Calculated properties

Within r2SCAN, Cs4SrHg3F12 (space group Im-3m) is found to have a field gradient's asymmetry (Hg) of 0.00, a quadrupole coupling size (Hg) of 52.3 MHz and a highest NQR line (Hg) of 26.1 MHz. Cu(O₂)F₂ (space group C2/m) was studied in r2SCAN+rVV10, where its field gradient's asymmetry (F) equals 0.55. ScPtGaSi (space group Cmc2₁) was studied in r2SCAN, where its field gradient's asymmetry (Si) equals 0.36. MgRh₂PtB (space group P4/mmm) was studied in r2SCAN, where its field gradient's asymmetry (Rh) equals 0.57. Within r2SCAN, BaCaMg₂Rh (space group P4/mmm) is found to have a field gradient's asymmetry (Rh) of 0.10. MgFeIr6 (space group P4/mmm) was studied in r2SCAN, where its field gradient's asymmetry (Fe) equals 0.03. Ba₁₂CaAu₆ (space group Im3̄) was studied in r2SCAN, where its field gradient's asymmetry (Au) equals 0.21, its quadrupole coupling size (Au) equals 262 MHz and its highest NQR line (Au) equals 132 MHz. Within r2SCAN+rVV10, La₆P₂N (space group P2₁/c) is found to have a field gradient's asymmetry (P) of 0.10, a field gradient Vzz (N) of 1.54 ×10²¹ V/m², a field gradient's asymmetry (N) of 0.21, a quadrupole coupling size (N) of 0.760 MHz and a highest NQR line (N) of 0.610 MHz. Within r2SCAN, Sr₂Rh₂Ir (space group Immm) is found to have a field gradient's asymmetry (Rh) of 0.32. Within r2SCAN, FePt₃Zn (space group C2/c) is found to have a field gradient's asymmetry (Fe) of 0.01. Within r2SCAN, Sr2RuIrIn4 (space group Amm2) is found to have a field gradient's asymmetry (Ru) of 0.07, a field gradient Vzz (Ir) of 10.4 ×10²¹ V/m² and a field gradient's asymmetry (Ir) of 0.62. La₃IrSn₃Ge₂ (space group P6̄2m) was studied in r2SCAN, where its field gradient's asymmetry (La) equals 0.03, its field gradient Vzz (Ir) equals 5.91 ×10²¹ V/m² and its field gradient's asymmetry (Ir) equals 0.00. Ag₆SnTe₄ (space group Fmm2) was studied in r2SCAN+rVV10, where its field gradient's asymmetry (Sn) equals 0.39. CaVOS₂ (space group C2/m) was studied in r2SCAN, where its field gradient's asymmetry (Ca) equals 0.48 and its field gradient's asymmetry (O) equals 0.20. Within r2SCAN, Sr₂AgIrO₆ (space group P1̄) is found to have a field gradient's asymmetry (Ag) of 0.37, a field gradient Vzz (Ir) of -12.4 ×10²¹ V/m², a field gradient's asymmetry (Ir) of 0.56, a quadrupole coupling size (Ir) of 244 MHz and a highest NQR line (Ir) of 128 MHz. PdAu₂Bi₂Sb₂ (space group C2/m) was studied in r2SCAN+rVV10, where its field gradient's asymmetry (Pd) equals 0.33, its field gradient Vzz (Au) equals 13.9 ×10²¹ V/m² and its field gradient's asymmetry (Au) equals 0.26. Within r2SCAN, IrPd₂Al₂ (space group Cmmm) is found to have a field gradient's asymmetry (Al) of 0.43. RhPt₂Bi₄ (space group C2/m) was studied in r2SCAN, where its field gradient's asymmetry (Rh) equals 0.84, its field gradient Vzz (Pt) equals -6.80 ×10²¹ V/m² and its field gradient's asymmetry (Pt) equals 0.40. Within r2SCAN+U, Tl₂HgNpBr₈ (space group P2/m) is found to have a field gradient's asymmetry (Tl) of 0.15, a field gradient Vzz (Hg) of -49.8 ×10²¹ V/m², a field gradient's asymmetry (Hg) of 0.17, a quadrupole coupling size (Hg) of 466 MHz and a highest NQR line (Hg) of 234 MHz. Within r2SCAN, La₂PdPt₄Sb₃ (space group P4̄m2) is found to have a field gradient's asymmetry (La) of 0.35. Within r2SCAN, NiRh₄Pt₃ (space group I4/mmm) is found to have a field gradient's asymmetry (Rh) of 0.47. Within r2SCAN, CoNi₂Pt₈ (space group C2/m) is found to have a field gradient's asymmetry (Ni) of 0.19. YHfPt (space group Pnma) was studied in r2SCAN, where its field gradient's asymmetry (Hf) equals 0.02. Within r2SCAN, Fe₂Pt₅Ge (space group Pbam) is found to have a field gradient's asymmetry (Fe) of 0.04.